According to PBEsol+U+D3, delafossite AuAlO$_{2}$ (space group R$\bar{3}$m, No. 166) has a shear modulus (Hill average) of 60.06 GPa, a Young's modulus (Hill average) of 163.5 GPa, an elastic constant C11 of 341.0 GPa, an elastic constant C12 of 100.8 GPa and an elastic constant C13 of 96.70 GPa. At the GFN1-xTB (tight binding) level, ScGa$_{3}$O$_{6}$ (space group R3, No. 146) shows a shear modulus (Hill average) of 44.20 GPa, a Young's modulus (Hill average) of 118.8 GPa, an elastic constant C11 of 223.8 GPa, an elastic constant C12 of 104.7 GPa, an elastic constant C13 of 70.00 GPa and an elastic constant C33 of 209.8 GPa. According to PET-OMat-S (machine-learned potential), Fe$_{5}$Ni (space group C2/m, No. 12) has a shear modulus (Hill average) of 66.14 GPa, a Young's modulus (Hill average) of 173.3 GPa, a Poisson's ratio (Hill average) of 0.310, a longitudinal speed of sound in a polycrystal of 5.454 km/s, a transverse speed of sound in a polycrystal of 2.861 km/s and an elastic Debye temperature of 421.2 K. According to PET-OMat-S (machine-learned potential), Fe$_{5}$NiSnGe (space group Amm2, No. 38) has a shear modulus (Hill average) of 54.30 GPa, a Young's modulus (Hill average) of 141.2 GPa, a Poisson's ratio (Hill average) of 0.300, a longitudinal speed of sound in a polycrystal of 4.731 km/s, a transverse speed of sound in a polycrystal of 2.527 km/s and an elastic Debye temperature of 358.1 K. At the DFT (PBEsol) level, Te (space group Pm-3m) (remark: doubtful) shows a shear modulus (Hill average) of 7.20 GPa, a Young's modulus (Hill average) of 20.76 GPa, an elastic constant C11 of 96.71 GPa and an elastic constant C12 of 39.87 GPa. Experimentally, Te (A8, P3121) has a shear modulus of 15.7 GPa. Experimentally, Te (P3121) has a Young's modulus of 41 GPa. At the PET-OMAD-S (machine-learned potential) level, SrTiB4C4 (space group P4/m) shows a shear modulus (Hill average) of 99.67 GPa, a Young's modulus (Hill average) of 249.2 GPa, an elastic constant C11 of 503.6 GPa, an elastic constant C12 of 210.2 GPa, an elastic constant C13 of 39.78 GPa and an elastic constant C33 of 178.3 GPa. According to DFT (PBEsol), Ba2LaTaS6 (space group Fm-3m) (at 4 GPa) has a shear modulus (Hill average) of 19.75 GPa, a Young's modulus (Hill average) of 55.01 GPa, an elastic constant C11 of 182.8 GPa, an elastic constant C12 of 36.53 GPa and an elastic constant C44 of 4.66 GPa. At the PET-OMat-S (machine-learned potential) level, IrCu (space group P$\bar{6}$m2, No. 187) shows a shear modulus (Hill average) of 79.88 GPa, a Young's modulus (Hill average) of 214.0 GPa, an elastic constant C11 of 400.5 GPa, an elastic constant C12 of 192.6 GPa, an elastic constant C13 of 124.1 GPa and an elastic constant C33 of 337.3 GPa.